Calculated properties

compound & system & functional & remark & E$_{ads}$ of the molecule (negative = bound) [eV] \\
\hline
amorphous HfO$_{2}$ with 6.7 OH/nm², functionalized by O-H* + MoOF$_{4}$ → O-MoOF$_{3}$* + HF & H2 adsorbed, supercell area of 1.19 nm² & ωB97M-V//r²SCAN+rVV10 & not checked against measurements; one patch of a glass that a learned potential made; the precursor's own reaction is doubtful & -0.09 \\